Computed values

Calculations on Cl6CuGaK2 (Fm-3m, cubic) (at 3 GPa) with GGA-PBEsol yield a theoretical band gap of 0.00 eV.

With GFN1-xTB (tight binding), we obtain for GeN8Si5 (Pm, monoclinic) (+2% uniaxial strain along [010], other dimensions held) a theoretical band gap of 3.75 eV.